First-principles data

Task: estimate the a calculation of the electrons' pair interaction (RPA screening on LDA's bands, with Morel-Anderson retardation) result for 1T-TiTe₂ (P3̄m1, #164).
Answer: μ* (ħω_ph = 25 meV) 0.12

Q: What does a calculation of the electrons' pair interaction (RPA screening on LDA's bands, with Morel-Anderson retardation) give for Y₃Zr₂Sn₂Sb (Cmcm, #63)?
A: The μ* (ħω_ph = 25 meV) is 0.15.